hexagonal In$_{2}$MgP$_{2}$ in P6$_{3}$/mmc / GGA-PBEsol / volume: 22.4 Å³ per atom
Cu2In in C2/c, +2.4% biaxial strain in the (010) plane / CHGNet 0.3.0 (machine-learned potential) / volume: 15.6 Å³ per atom
BeZn3Te4 in I-42m, -2% biaxial strain in the (001) plane / WC / volume: 25.7 Å³ per atom
tetragonal O$_{6}$ScSr$_{2}$Ta in P4/mmm / MACE-MPA-0 (machine-learned potential) / volume: 13.7 Å³ per atom
orthorhombic As$_{3}$Ga$_{2}$In$_{2}$Sb in Cmm2 / r²SCAN / volume: 27.1 Å³ per atom
cubic Ba$_{3}$MgN in Pm$\bar{3}$m / r²SCAN / volume: 36.6 Å³ per atom
tetragonal AgBeCuSnTe$_{4}$ in I$\bar{4}$ / PET-OMat-S (machine-learned potential) / volume: 29.2 Å³ per atom
orthorhombic AlBiGaSb in I2$_{1}$2$_{1}$2$_{1}$ / r2SCAN+SOC / volume: 30.7 Å³ per atom